Calculated properties

Within hybrid DFT (HSE06), a hydrogen interstitial (H(i)) in indium(III) phosphide (InP) (charge 0, spin 1/2, about C3v symmetry, nucleus: In with 4 P at 2.55 to 2.56 Å, 4.23 Å from the atom with the most spin, mean of 3 alike) (remark: this charge is never the stable one) is found to have a Voronoi atomic spin population ρ of 0.018 electrons, a Ns↑ − Ns↓ in the atom's PAW sphere of 0.006 electrons, a site-projected net spin of p character (PAW sphere) of 0.009 electrons and an integrated d spin density inside the atomic PAW sphere of 0.003 electrons.

Within HSE06-D3(BJ)//r2SCAN+rVV10, the reaction O-H* + TiCp(NMe2)3 → O-Ti(C5H5)(NMe2)2* + HNMe2 (first ligand exchange) on α-Al2O3(0001) hydroxylated to 15.3 bridging OH/nm² (computational cell spanning 1.37 nm^2) is found to have a theoretical electronic gap of the thin slab model with its surface states prior to the reaction step of 5.60 eV, an ε_HOMO of the starting slab relative to the vacuum level of -6.36 eV, a lowest unoccupied orbital energy of the unreacted slab on the vacuum scale of -0.76 eV and a theoretical electronic gap of the thin slab model with its surface states in the TS structure of 3.80 eV.

Within PBEsol ΔSCF on r2SCAN+rVV10 geometries, a surface O atom (bonded to Si, and to P of the adsorbate; 0.1 Å above the adsorbate-free surface's top heavy atom) beside the adsorbed product of the step O-H* + PO(OMe)3 → O-PO(OMe)2* + MeOH on α-cristobalite SiO2(101) with 4.9 single silanols per nm² (coverage 0.61 per nm²) (remark: its lab check passed, but had no case like this; the product may have lower forms) is found to have an O 1s binding energy (referenced to the vacuum level of the adsorbate-free surface, calibrated to one measured line) of 538.91 eV and a XPS chemical shift of O 1s from the substrate component of 0.97 eV.

Within optB88-vdW//rev-vdW-DF2, the reaction 1/2 [RhCl(CO)2]2(g) + 2 AlI3(g) → RhAl(s) + AlClI2(g) + 2 CO(g) + 2 I2(g) (remark: this method missed its lab check, putting depositions too far uphill) is found to have a reaction Gibbs energy at 200 °C with all gaseous species at partial pressures of 1 bar of 0.64 eV, a reaction Gibbs energy at 300 °C with all gaseous species at partial pressures of 1 bar of 0.33 eV and a reaction Gibbs energy at 400 °C with all gaseous species at partial pressures of 1 bar of 0.02 eV.

Within LAK on r2SCAN geometries, an O atom (bonded to 2 In and 1 Ga; 3.07 Å from the defect) at an O vacancy with one H 3.4 Å away (charge -1; as H on metal; the missing O was bonded to 3 In and 1 Ga; the metals nearest to the vacant site are Ga at 1.5 Å, Zn at 1.9 Å, Ga at 2.2 Å, Zn at 3.2 Å and Ga at 3.3 Å) in InGaZnO4 in the amorphous state (remark: such values missed their lab check; a learned potential made the glass; metals trap two of the electrons, and in HSE06 such forms are almost never as stable as charge +1) is found to have a ¹⁷O C_Q of -5.10 MHz.

A pair made of an aluminum dopant on a silicon site and a hydrogen interstitial (Al(Si)–H(i)) in 4H-carborundum (4H polytype, charge 0, on the Si site with 4 C at 1.88 to 1.89 Å, atom: C with 1 H at 1.10 Å and 3 Si at 1.88 to 1.89 Å, 1.1 Å from the defect) was studied in r2SCAN ΔSCF (remark: such values missed their lab check), where its C 1s initial-state CLS vs. the equivalent site in defect-free bulk equals 0.56 eV and its final-state relaxation contribution to the C 1s BE shift from the perfect-lattice value at the same site equals 0.09 eV.

Within harmonic transition-state theory on rev-vdW-DF2, the reaction NH3* → NH2* + H* on Ir(211) precovered with 1.6 (MeCp) per nm² (1.82 nm² cell) (remark: this method missed its lab check on clean surfaces' barriers; any barrier to entering the layer is left out) is found to have a decadic logarithm of the reactive sticking coefficient at 300 °C in the absence of blocking by the layer of -0.1.

The recoil ejection of NH3 from the surface of H-modified TiN(100) (22.4 H nm⁻² added to the bare surface) (1.163 eV of recoil energy imparted along the outward normal to the entire NH3 moiety, attached via 1 N–Ti bond with its N lying 0.64 Å beneath the topmost atom, 0.71 nm² simulation cell, 0 K, single run) was studied in r2SCAN molecular dynamics (remark: may be off, as the trajectory didn't conserve energy well), where its strongest force attracting the NH3 species back towards the surface equals 0.93 eV/Å, its height gain of the NH3 at peak restoring force equals 0.36 Å, its off-normal angle of the NH3 trajectory as it gets clear of the surface equals 13 °, its parallel kinetic energy E∥ of NH3 on clearing the surface equals 0.01 eV, its rovibrational kinetic energy of NH3 as it clears the surface equals 0.07 eV and its instantaneous kinetic energy of the substrate atoms as the NH3 breaks clear equals 0.06 eV.

Within PBEsol on HSE06 geometries, Si on Ga's site next to a vacancy of P in zinc-blende GaP (F-43m) (charge +1, spin 1/2, about Cs symmetry, nucleus: Ga with 4 P at 2.35 to 2.39 Å, 3.91 Å from the atom with the most spin, mean of 2 alike) (remark: this charge is never the stable one) is found to have a Voronoi atomic spin population ρ of 0.024 electrons.

a capacitor at V = 0 (film: wurtzite Al0.67Sc0.33N (0001), both electrodes: TiN (111) with Ti termination) (8 cation planes thick, ordered alloy with zigzag chains of the minority cation, rock-salt TiN strained to the film, abrupt single-domain model, Mo replacing the metal in the electrode's first plane at the top interface, P pointing toward the top interface) was studied in spin-polarized r2SCAN+rVV10 on geometries relaxed without spin (remark: the same calculation in HSE06 missed its lab check; the electrode is strained by up to 5.6%), where its Φn (P pointing away from the interface) equals 0.68 eV, its n-type SBH (polarization into the interface) equals 1.71 eV, its hole Schottky barrier height with polarization pointing away from the interface equals 2.69 eV and its hole barrier Φh at the interface with positive bound polarization charge equals 1.66 eV.

gaseous GaCl3(PMe3) (name: trichloro(trimethylphosphine)gallium) was studied in G0W0@ωB97X-D3(BJ)//ωB97X-D3(BJ) (remark: not checked against measurements), where its vertical ionization energy from occupied level 14 (counted from the HOMO, degenerate levels as one) equals 23.7 eV, its vertical ionization energy from occupied level 15 (counted from the HOMO, degenerate levels as one) equals 23.8 eV, its vertical ionization energy from occupied level 16 (counted from the HOMO, degenerate levels as one) equals 24.3 eV, its vertical ionization energy from occupied level 17 (counted from the HOMO, degenerate levels as one) equals 25.8 eV, its vertical ionization energy from occupied level 18 (counted from the HOMO, degenerate levels as one) equals 26.5 eV and its vertical ionization energy from occupied level 19 (counted from the HOMO, degenerate levels as one) equals 26.5 eV.

Within HSE06 (partly with r2SCAN force constants) + T-matrix and Boltzmann transport, a substitutional chromium impurity (CrGe) in germanium (Ge) (charge state 0, 2 unpaired spins, defect concentration 1e20 cm⁻³) (remark: the same calculation in r2SCAN missed its lab check; leaves out scattering by the defect's spin or reorientation; from a small supercell, whose images affect the defect strongly) is found to have an average defect scattering rate of 0.5 THz phonons from mass contrast alone of 0.00084 ns⁻¹, an average defect scattering rate of 1 THz phonons from mass contrast alone of 0.015 ns⁻¹, an average defect scattering rate of 1.5 THz phonons from mass contrast alone of 0.093 ns⁻¹, an average defect scattering rate of 2 THz phonons from mass contrast alone of 0.68 ns⁻¹, an average defect scattering rate of 3 THz phonons from mass contrast alone of 3.3 ns⁻¹ and an average defect scattering rate of 4 THz phonons from mass contrast alone of 2.7 ns⁻¹.

Within ωB97M-V/SMD//B3LYP-D4 with 12 explicit outer waters, the [Ce(C6H12NO4)(H2O)4]2+ cation in aqueous media (dodecahedral, doublet, ligand bound by 2 alcohol OH, 1 amine N and 1 carboxyl O, protonated at coordinated alcohol O ×2; ligand, in any protonation state: bicinate) is found to have a total charge on the outer waters from IAO population analysis of 0.44 e.

W on Hf's site next to interstitial H in monoclinic HfO2 (P21/c) (charge +1, spin 1, about C1 symmetry, nucleus: H with 1 O at 0.98 Å and 1 Hf at 2.35 Å, part of the defect, 2.57 Å from the atom with the most spin) was studied in hybrid DFT (HSE06), where its smallest-magnitude principal value of the ¹H hyperfine tensor equals 4.95 MHz, its median-magnitude eigenvalue of A(¹H) equals 5.20 MHz and its largest-magnitude principal value of the ¹H hyperfine tensor equals 17.1 MHz.

Within r2SCAN+rVV10, the reaction GeH3SiH3(g) → GeH2SiH3* + H* (dissociative adsorption) at neighbouring atoms of two dimers in one row (bare Si and bare Si) on pristine Si(001)(2×1) (computational cell spanning 2.36 nm^2) (remark: its k-points omit Γ, so the gap may be too wide) is found to have an ε_HOMO of the starting slab relative to the vacuum level of -5.35 eV and a lowest unoccupied orbital energy of the unreacted slab on the vacuum scale of -4.77 eV.

Within DFT (r2SCAN), an O atom (bonded to 3 In and 1 Ga; 3.29 Å from the defect) at an O vacancy with one H 2.2 Å away (charge -1; as H on metal; the missing O was bonded to 4 In; the metals nearest to the vacant site are In at 1.8 Å, In at 2.0 Å, In at 2.4 Å, In at 2.6 Å and In at 3.7 Å) in amorphous indium gallium zinc oxide with an atomic ratio of In:Ga:Zn = 3:1:1 (remark: such values missed their lab check; a learned potential made the glass; it may ionize in a larger cell; metals trap two of the electrons, and in HSE06 such forms are almost never as stable as charge +1; the sign means little, as η is near 1) is found to have a ¹⁷O C_Q of 2.23 MHz and an asymmetry ηQ of the quadrupole coupling tensor of 0.98.

Within RPBE ΔSCF on r2SCAN+rVV10 geometries, a surface Co atom (bonded to 9 Co, and to C and O of the adsorbate; 0.1 Å above the adsorbate-free surface's top heavy atom) beside intact adsorbed butanal on bare Co(0001) (coverage 1.19 per nm²) (remark: its lab check passed, but had no case like this; about the mean of a spin-split line) is found to have a XPS chemical shift of Co 2p3/2 from the substrate component of 0.00 eV.

The reaction Li* + en(g) → Li(en)* (en = ethylenediamine) at a top Li atom (originally bonded to 5 F) on (100)-oriented LiF surface (in-plane supercell area: 1.18 nm2) was studied in r2SCAN+rVV10 (remark: not checked against measurements), where its energy change on ligand uptake equals -0.75 eV.

the aqueous-phase hydrolysis of the Mo-O linkage by water in the MoO2(OH)-OMoO2OH cluster representing MoO3 (hydrolytic cleavage in neat water with 3 additional explicit waters) was studied in LC-ωPBE-D3(BJ)/SMD//B3LYP-D4 (remark: this method missed its lab check; the metal has fewer neighbors than in many solids, so may react far more easily than its film; the metal may hold too few waters; ωB97M-V's barriers on metals are below measured ones; forms with a further bridge, which can be much lower, were left out), where its largest free energy barrier at 25 °C measured from the reactants or any preceding minimum equals 30.9 kJ/mol and its log10 of the Eyring rate constant per bond (s⁻¹) in pure water at 25 °C equals 7.4.

An O atom (in C9H21O3Ti; bonded to C and Ti; one of 3 alike) of the adsorbed product of the step Si-H* + Ti(OiPr)4 → Si-Ti(OiPr)3* + iPrOH on Si0.5Ge0.5(100)-(2×1):H with one H per dimer atom (at a coverage of 0.82/nm²) was studied in r2SCAN on r2SCAN+rVV10 geometries (remark: one random arrangement of the alloy; the product may have lower forms), where its Bader charge on O in the ground state equals -1.15 e, its Bader charge of O with the core hole (hole charge included) equals -0.70 e, its ΔN_Bader of the adsorbate (core-hole state minus ground state, overestimates charge transfer) equals 0.30 and its initial-state O 1s CLS range over like atoms (max − min) equals 0.09 eV.

Within transition-state theory on r2SCAN+rVV10, the reaction O-H* + SnCl4 → O-SnCl3* + HCl (first ligand exchange) on hydroxylated β-Ga2O3(010), with 5.8 terminal OH and 5.8 bridging OH per nm² (1.37 nm² cell) (remark: this method missed its lab check on barriers; the products lie above the transition state) is found to have a base-10 logarithm of the rate constant (s⁻¹) at 100 °C, with the adsorbed state as the initial state of -4.2, a base-10 logarithm of the rate constant (s⁻¹) at 200 °C, with the adsorbed state as the initial state of -0.7, a base-10 logarithm of the rate constant (s⁻¹) at 300 °C, with the adsorbed state as the initial state of 1.6 and a base-10 logarithm of the rate constant (s⁻¹) at 400 °C, with the adsorbed state as the initial state of 3.2.

Within r2SCAN on HSE06 geometries, a rhodium interstitial (Rh(i)) in gallium(III) nitride (GaN) (charge +2, spin 1/2, about Cs symmetry, nucleus: Ga with 4 N at 1.82 to 2.11 Å and 1 Rh at 2.30 Å, 2.3 Å from the atom with the most spin, mean of 2 alike) is found to have a ⁶⁹Ga quadrupolar coupling constant CQ of -65.9 MHz and a Voronoi atomic spin population ρ of -0.003 electrons.

Within HSE06 on r2SCAN geometries, an O atom (bonded to 2 Ga and 1 Zn; 3.54 Å from the defect) at interstitial H (charge -1; as a hydroxyl; nearest metals Zn at 2.4 Å, Zn at 2.4 Å, Zn at 2.7 Å, Zn at 2.9 Å and Ga at 3.3 Å) in a-GaZnO (Ga:Zn = 1:2) (remark: such values missed their lab check; a learned potential made the glass; metals trap two of the electrons, and in HSE06 such forms are almost never as stable as charge +1; includes a lasting rearrangement of the glass) is found to have a ¹⁷O C_Q of 5.74 MHz.

the gas-phase ion-pair formation e⁻ + Sc(NH2)(NEtMe)2 → Sc(NH2)(NEtMe)⁻ + NEtMe⁺ (rearranged) + e⁻ was studied in PBE0-D3(BJ)//ωB97X-D3(BJ) (remark: not checked against measurements), where its thermochemical threshold at 0 K equals 8.34 eV.

Within r2SCAN+rVV10//rev-vdW-DF2, dissociation of adsorbed cyclo[CH(SiCl3)CHCHCHCH] into adsorbed Cp and adsorbed SiCl3 on Sc/Si-terminated ScSi(010), with axes c < a < b (remark: the same calculation in rev-vdW-DF2 missed its lab check; no saddle was found on the path) is found to have a maximum energy along the proposed reaction path, relative to the adsorbed reactant of 0.02 eV and an apparent barrier along the proposed path, referenced to the gas-phase reactant of -1.84 eV.

Within r2SCAN+rVV10, MgO(111) after fluorination, with 13.1 bridging F/nm², plus 6.6 HF/nm² adsorbed (in-plane supercell area: 0.92 nm2) (remark: a rebuilt layer, which a real surface needn't reach) is found to have a ⟨q_Bader⟩, added H, CN_O = 1 of 0.63 e and a mean bonded H-O interatomic distance, added H attached to 1 O of 0.972 Å.

An O atom (bonded to 2 Ga and 1 Zn; 3.51 Å from the defect) at an O vacancy (charge +2; the missing O was bonded to 2 Ga and 1 Zn; nearest metals Ga at 2.0 Å, Zn at 2.1 Å, Zn at 2.7 Å, Ga at 3.2 Å and Ga at 3.2 Å) in amorphous indium gallium zinc oxide with an atomic ratio of In:Ga:Zn = 2:3:1 was studied in LAK on r2SCAN geometries (remark: such values missed their lab check; a learned potential made the glass; includes a lasting rearrangement of the glass), where its ¹⁷O C_Q equals 4.65 MHz.

a free-standing (111) film of 10 cation layers cut from polar orthorhombic (Pca21) Hf0.5Zr0.5O2 (polar axis c, Hf and Zr in alternate planes, bare) was studied in r2SCAN+rVV10 (remark: not checked against measurements), where its layer-averaged cation Bader charge (cation layer 1, numbered from the positive face of the polarisation) equals 2.64 e, its layer-averaged cation Bader charge (cation layer 2, numbered from the positive face of the polarisation) equals 2.67 e, its layer-averaged cation Bader charge (cation layer 3, numbered from the positive face of the polarisation) equals 2.67 e, its layer-averaged cation Bader charge (cation layer 4, numbered from the positive face of the polarisation) equals 2.67 e, its layer-averaged cation Bader charge (cation layer 5, numbered from the positive face of the polarisation) equals 2.67 e and its layer-averaged cation Bader charge (cation layer 6, numbered from the positive face of the polarisation) equals 2.67 e.

Within harmonic transition-state theory on rev-vdW-DF2, the reaction AlH(EtCp)* → AlH* + (EtCp)* on Al-terminated Ni2Al3(10-11) (remark: this method missed its lab check on barriers) is found to have a log10 of the forward rate constant in s⁻¹ at 200 °C of 9.5, a log10 of the forward rate constant in s⁻¹ at 300 °C of 10.0, a log10 of the forward rate constant in s⁻¹ at 400 °C of 10.4 and a log10(k_rev/s⁻¹) at 300 °C, per site at unit coverages of 3.6.

the product complex for the gas-phase ligand-exchange reaction Ni(CH2CHCH2)2 + SiCl(CH3)3 → Ni(CH2CHCH2)Cl + Si(CH2CHCH2)(CH3)3 (singlet spin state) was studied in ωB97X-D3(BJ), where its length of the Ni–C bond that is cleaved in the reaction equals 2.10 Å, its Ni–C Mayer BO (bond cleaved in the reaction) equals 0.93, its length of the Si–Cl bond that is cleaved in the reaction equals 4.17 Å, its Si–Cl Mayer BO (bond cleaved in the reaction) equals 0.00, its r(Ni–Cl) for the bond made in the reaction equals 2.18 Å and its Ni–Cl Mayer BO (bond made in the reaction) equals 0.80.

A pair made of an arsenic vacancy and a hydrogen interstitial (V(As)–H(i)) in gallium(III) arsenide (GaAs) (magnetic moment 0 μB in charge state 0 and 1 μB in charge state -1, metastable configuration in charge states 0 and -1) was studied in HISS + one-dimensional multiphonon theory with HSE06 coupling (remark: one charge is never the lowest (negative U); such values missed their lab check badly, and real capture can be far faster), where its direct nonradiative multiphonon electron capture cross section at T = 300 K, initial charge state 0 equals 1.7e-15 cm².

Within HSE06 ΔSCF, an O atom (bonded to 3 Al at 1.77 to 1.80 Å; 2.3 Å from the defect's centre; 2.7 Å into the amorphous Al2O3 from the interface) at an O vacancy (charge 0; 1.7 Å into the amorphous Al2O3 from the interface) in a stack of Al2O3 on In0.5Ga0.5As(001) with cation termination (remark: atoms' shifts narrowly missed their lab check; one small model of the interface; the alloy is an ordered stand-in; includes a wider rearrangement of the stack; its carriers may lie in a trap of the stack's own) is found to have an O 1s chemical shift from the average binding energy in the bulk-like region of the amorphous Al2O3 in the absence of the defect of 0.87 eV.